crystal & space group & case & functional & remark & result \\
\hline
H2 adsorbed on Ru(0001) precovered with 2.5 (EtCp) per nm² & - & 1.59 nm² cell & optB88-vdW//rev-vdW-DF2 & the same calculation in rev-vdW-DF2 missed its lab check on clean surfaces; an adsorbed state may be short-lived; only a state on top of the layer, and a chemisorbed one may have been missed & adsorption energy (negative if bound) -0.14 eV \\
a-Ta$_{2}$O$_{5}$ with a surface OH coverage of 4.7 per nm² & - & reaction O-H* + MoO2Br2 → O-MoO2Br* + HBr, 1.27 nm² periodic slab model & ωB97M-V//r²SCAN+rVV10 & r2SCAN+rVV10 missed its lab check on barriers; a lower path may exist; includes a surface proton's move; one patch of a glass that a learned potential made; the slab has a lower form & activation barrier (from the adsorbed state) 0.57 eV \\
the gas-phase reaction Mg(allyl)2 → Mg(allyl) + allyl & - & - & a collision-limit estimate on ωB97M(2)//PBE0-D3(BJ) & not checked against measurements & log10 of an upper bound on the high-pressure rate constant in s⁻¹ (200 °C) -4.3; log10 of an upper bound on the high-pressure rate constant in s⁻¹ (300 °C) -0.2; log10 of an upper bound on the high-pressure rate constant in s⁻¹ (400 °C) 2.6 \\
wurtzite zinc(II) oxide & P6$_{3}$mc & $\mathrm{Cu_{Zn}}$-$\mathrm{Li_{Zn}}$, minimum-energy configuration at every charge state & HSE06 & not checked against measurements & lowest principal value of the elastic dipole (positive if it expands the crystal) (charge -1, Fermi level at the valence band top) -3.7 eV; middle principal value of the elastic dipole (positive if it expands the crystal) (charge -1, Fermi level at the valence band top) -2.9 eV; highest principal value of the elastic dipole (positive if it expands the crystal) (charge -1, Fermi level at the valence band top) -2.8 eV \\
a-InGaZnO (In:Ga:Zn = 2:3:1) & - & O atom (bonded to 2 In and 2 Ga; 2.85 Å from the defect) at interstitial H (charge -1; as H on metal; nearest metals In at 1.8 Å, In at 2.1 Å, Ga at 2.9 Å, In at 3.0 Å and Ga at 3.4 Å) & r2SCAN & not checked against measurements; a learned potential made the glass; usually not the lowest form at this charge; without the cell's charged background, about 0.2 eV higher per unit of positive charge; with the core hole its sign may differ & initial-state O 1s binding-energy shift (relative to its element's mean in the defect-free film) -0.09 eV; initial-state O 1s binding-energy shift (relative to the same atom without the defect) -0.17 eV \\
gaseous acac⁺ & - & singlet, rearranged, cation of: the neutral radical of the acetylacetonato ligand & ωB97X-D3(BJ) & - & shortest C-H distance 1.097 Å; shortest C-C distance 1.443 Å; shortest C-O distance 1.204 Å \\
Ir5Sn7 & I4mm & r2SCAN structure & PBEsol + Boltzmann transport with a constant mean free path & the same calculation in r2SCAN missed its lab check & apparent carrier density from the size of the mean Hall coefficient at 295 K 0.591 ×10²² cm⁻³; Hall mobility at 295 K per nm of mean free path 4.00 cm²/(V s) \\
m-hafnia & - & $\mathrm{Sn_{i}}$, in the energetically most favorable arrangement on its migration route & PBEsol & a rival form or path lies close; not checked against measurements & lowest principal value of the elastic dipole (positive if it expands the crystal) (charge +4, Fermi level at the valence band top) 3.3 eV; middle principal value of the elastic dipole (positive if it expands the crystal) (charge +4, Fermi level at the valence band top) 19.5 eV; highest principal value of the elastic dipole (positive if it expands the crystal) (charge +4, Fermi level at the valence band top) 34.5 eV \\
α-quartz SiO2 & P3221 & As on Si's site next to C on Si's site, charge 0, spin 1/2, about C1 symmetry, nucleus: O with 1 C at 1.38 Å and 1 As at 1.90 Å, 1.9 Å from the atom with the most spin & r²SCAN on HSE06 geometries & this charge is never the stable one; in a test radical the isotropic part was over 25% off the all-electron value & isotropic ¹⁷O hyperfine coupling a -107 MHz; axial ¹⁷O hyperfine coupling b (A∥ = a + 2b) -49.5 MHz \\
the gas-phase dissociative electron attachment e⁻ + SnMe3(OSiH3) → SnMe2(OSiH3) + CH3⁻ & - & - & PBE0-D3(BJ)//ωB97X-D3(BJ) & not checked against measurements & thermochemical threshold energy at 0 K 2.94 eV \\
bare MgO (100) substrate & - & surface Mg atom (bonded to 5 O, and to N of the adsorbate; 0.2 Å above the adsorbate-free surface's top heavy atom; one of 3 alike) beside intact adsorbed ZrCp(NMe2)3, adsorbed at an areal density of 0.71/nm² & PBEsol ΔSCF on r²SCAN+rVV10 geometries & its lab check passed, but had no case like this; its calibration, in a metal, may not carry over; a bond of the surface opens & core-level Mg 2p3/2 binding energy (from the vacuum level of the adsorbate-free surface, calibrated to one measured line) 53.45 eV \\
the gas-phase reaction Ga(nPr)Cl2 → GaCl2 + nPr & - & - & a collision-limit estimate on CCSD(T)//PBE0-D3(BJ) & not checked against measurements & log10 of an upper bound on the high-pressure rate constant in s⁻¹ (200 °C) -14.7; log10 of an upper bound on the high-pressure rate constant in s⁻¹ (300 °C) -8.7; log10 of an upper bound on the high-pressure rate constant in s⁻¹ (400 °C) -4.5 \\
a single Au adatom at an A step (with a square microfacet) of Cu(111) & - & - & RPBE & - & energy at the step's foot relative to the terrace -0.423 eV \\
3-atom Sb cluster on H-passivated Si(111) with one H per surface Si atom & - & no chemical reaction with the support & PBEsol & the same calculation in r2SCAN+rVV10 missed its lab check; rests on an intact structure that is metastable against reacting with the surface & energy of the heaped or upright form less the flat-lying form 0.05 eV \\
the aqueous conversion of [SbCl3(OH)]⁻ (seesaw, singlet) to [SbCl3(OH)(H2O)]⁻ (square pyramidal, singlet) & - & balanced by liquid water & r²SCAN-D4/SMD//B3LYP-D4 with no outer waters & not checked against measurements & standard Gibbs energy change at 25 °C 8.6 kJ/mol \\
Si dangling bond back-bonded to one Ge, one O and one Si near the interface of HfO$_{2}$/SiO$_{2}$ on Si$_{0.75}$Ge$_{0.25}$(001) pseudomorphically strained to Si & - & 0.6 Å into the Si0.75Ge0.25 from interface 1, the upper (001) face of Si0.75Ge0.25 against SiO2, total charge 0, reaction: Si-H + HF → Si-F + H2 & RPBE & one path at one site in one model; not checked against measurements & forward barrier 0.56 eV; reverse barrier 2.29 eV; reaction energy (final less initial state) -1.73 eV \\
gas-phase reaction CH3N(CH3)CHO → HN(CH3)2 + CO & - & - & optB88-vdW//PBE0-D3(BJ) & the same calculation in ωB97M-V missed its lab check on main-group barriers & activation enthalpy at 298 K (one step) 311.6 kJ/mol \\
3C polytype of SiC (F-43m) with phosphorus substituting for 3.7% of the carbon at a dopant density of 1.8×10²¹ cm⁻³ & - & periodic dopants in the neutral charge state, lattice vectors of the r2SCAN-relaxed undoped host, spin-orbit effects omitted & TASK on r²SCAN geometries & not checked against measurements & band velocity relative to the undoped band's (corrected for the array's band folding, at the Fermi surface) 0.99; spectral weight kept by the unfolded band (at the Fermi surface) 96 %; share of the band on P (at the Fermi surface) 3.8 %; share of the band on the replaced atom before doping (at the Fermi surface) 1.1 % \\
thermal ALD Rh on Rh(111), pulse sequence [RhCl(CO)$_{2}$]2 → HI → H$_{2}$ & - & doses: 10 Pa for 2 s then 100 Pa for 10 s then 100 Pa for 10 s, with 5 s purges & a mean-field microkinetic model on optB88-vdW//rev-vdW-DF2 (worse than guessing on published processes) & this model missed its lab check; the model has no sink for the precursor's carbon, so any that stays limits growth; self-limited growth & net Rh growth per cycle (100 °C) 0.78 atoms/nm²; net Rh growth per cycle (200 °C) 4.5 atoms/nm² \\
monoclinic ZrO2 & P21/c & Ga on Zr's site, charge -1, no free-carrier scattering, 1e20 defects/cm³, averaged over directions & r²SCAN + T-matrix and Boltzmann transport & this method missed its lab check on dopants that give free carriers; the defect's scattering is probably a little low; the host's anharmonic force constants fit less well than usual & lattice thermal conductivity at 200 K 13.8 W/(m K); lattice thermal conductivity at 400 K 7.22 W/(m K); lattice thermal conductivity at 600 K 5.13 W/(m K) \\
monoanion [ZnCl$_{2}$(OH)(H$_{2}$O)]⁻ in water solution & - & singlet tetrahedral complex & ωB97M-V/SMD//B3LYP-D4 with no outer waters & - & intrinsic atomic orbital charge on Zn 1.46 e; mean intrinsic atomic orbital charge per Cl ligand -0.83 e; intrinsic atomic orbital charge on the hydroxide ligand -0.85 e; intrinsic atomic orbital charge on the water ligand 0.05 e; intrinsic atomic orbital charge on the most positive H 0.433 e \\
Ir & Fm-3m & S trapped at a vacancy, S next to 8 Ir, including the vacancy's formation, S taken from S2 gas & r²SCAN+rVV10 on rescaled r²SCAN geometries & not checked against measurements & solution energy (without zero-point energy) 1.76 eV; solution energy (with zero-point energy from r2SCAN) 1.78 eV \\
C_Te defect in a free-standing GaTe monolayer & - & - & HSE06 & such sites, shapes and spins missed their lab check & net spin moment (charge +1) 1 μB; distance from the C atom to its nearest neighbour, Ga (charge +1) 1.94 Å; Bader charge of the C atom (charge +1) -1.47 e; net spin moment (charge 0) 0.0 μB; distance from the C atom to its nearest neighbour, Ga (charge 0) 1.93 Å; Bader charge of the C atom (charge 0) -1.47 e \\
amorphous InGaZnO4 of low density (4.75 g/cm³) & - & Zn atom (bonded to 4 O at 1.90 to 2.01 Å), defect-free, quenched sample 8 & LAK on r²SCAN geometries & such values missed their lab check; a learned potential made the glass & quadrupole coupling C_Q of ⁶⁷Zn -13.0 MHz \\
cubic Y2O3 & Ia-3 & interstitial Ta, with the pure elements as reservoirs & rev-vdW-DF2 with HSE06 band edges & a lower state may be missing; an unsure finite-size correction; not checked against measurements & formation energy with Fermi level in mid gap 3.18 eV; most stable charge with Fermi level in mid gap 4 e \\
slab model of the orthorhombic Pca21 Hf$_{0.5}$Zr$_{0.5}$O$_{2}$ (101) surface (free-standing, 8 cation layers) & - & [001] polar axis, Hf and Zr on alternating atomic planes, coverage per 37 Å² of 2 OH⁻ (positive face) and 2 H⁺ (negative face) & PBEsol on r²SCAN+rVV10 geometries & not checked against measurements; it may have no barrier to the lower form; sensitive to the arrangement of H; only metastable & vacuum level at the polarization's positive face minus that at its negative face 0.43 eV \\
amorphous In-Ga-Zn oxide (In:Ga:Zn = 3:1:2) & - & Zn atom (bonded to 4 O at 1.94 to 2.03 Å), defect-free, quenched sample 3 & r²SCAN with semicore states & such values missed their lab check; a learned potential made the glass & quadrupole coupling C_Q of ⁶⁷Zn 21.7 MHz \\
HCOO adsorbed on Pt(111) & - & - & optB88-vdW//rev-vdW-DF2 & the same calculation in rev-vdW-DF2 missed its lab check & formation energy (against H2O(g), CH4(g) and H2(g)) 1.59 eV \\
the reaction Al(CH3)2* + WO2Cl2* → Al(CH3)2Cl* + WO2Cl* on W(110) & - & - & harmonic transition-state theory on r²SCAN+rVV10//rev-vdW-DF2 & the same calculation in rev-vdW-DF2 missed its lab check on barriers; a pose with a barely broken bond is lower; only an estimate, as no saddle converged & log10 of the forward rate constant in s⁻¹ (200 °C, per site at unit coverages) 11.0; log10 of the forward rate constant in s⁻¹ (300 °C, per site at unit coverages) 11.2; log10 of the forward rate constant in s⁻¹ (400 °C, per site at unit coverages) 11.3 \\
α-Al2O3 & R-3c & Cl on O's site next to interstitial O, charge +1, atom: O with 1 O at 1.42 Å and 2 Al at 1.74 to 1.91 Å, part of the defect & PBEsol ΔSCF on r²SCAN geometries & such values missed their lab check & core-level O 1s binding-energy shift (relative to the perfect crystal) 1.64 eV \\
polar orthorhombic (Pca21) HfO$_{2}$ with Ce on 37.5% of the cation sites & - & 0 GPa, Hf$_{20}$Ce$_{12}$O$_{64}$ quasirandom supercell, single configuration, single domain, 1-axis on the long axis, 3-axis on the polarization vector as defined from cubic fluorite & r2SCAN & not checked against measurements; the polar phase is strongly distorted; functionals disagree widely & piezoelectric constant d33 -0.6 pm/V; piezoelectric constant d33,f of a clamped film (along c) -0.25 pm/V \\
the aqueous equilibrium [In(NO3)(H2O)5]²⁺ ⇌ [In(NO3)(OH)(H2O)4]⁺ + H⁺ & - & ligand, in any protonation state: nitrate & ωB97M-V/C-PCM//B3LYP-D4 with no outer waters and a literature proton hydration energy & the same calculation in ωB97M-V/SMD missed its lab check & pKa at 25 °C -6.6 \\